Calculated properties

r²SCAN run on Y₂Mg₂Zn₁₅ (R3̄m) finished: net magnetization = 0.00 μ_B/atom
r²SCAN run on Gd2Si2O7 (Fd-3m) finished: net magnetization = 0.00 μ_B/atom
r²SCAN run on pyrochlore Sm₂Zr₂O₇ (remark: 4f moments left out) finished: net magnetization = 0.00 μ_B/atom
HSE06 run on CdGeP₂ chalcopyrite finished: net magnetization = 0.00 μ_B/atom
r²SCAN run on nickeline (NiAs) (P63/mmc) finished: net magnetization = 0.00 μ_B/atom
r2SCAN+rVV10 run on BiAs (Pnma) finished: net magnetization = 0.00 μ_B/atom
r2SCAN+U run on Ni4TaNb3Sb4O24 (P1) (remark: the magnetic order is undecided) finished: net magnetization = 0.00 μ_B/atom
r²SCAN run on Ag₂CdSiTe₄ (I4̄) finished: net magnetization = 0.00 μ_B/atom
r2SCAN+rVV10 run on TaV2S6 (P21/m) finished: net magnetization = 0.33 μ_B/atom
r²SCAN run on CsMgH3 (R-3m) finished: net magnetization = 0.00 μ_B/atom
r²SCAN run on Zn5CrSn5N12 (Pc) finished: net magnetization = 0.00 μ_B/atom
r²SCAN run on Au₄Ga₃RhO₈ (P6₃/mmc) finished: net magnetization = 0.00 μ_B/atom